compound	symmetry	case	theory	ΔE_sub [eV]
Si4GeC3	P-43m	As substituting for Ge, 1 in 4	PET-OMat-S (machine-learned potential)	-0.77
GeSiN2O	Cm	Ga-for-Si substitution (GaSi), substituted fraction x = 1/6	DFT (PBE)	3.99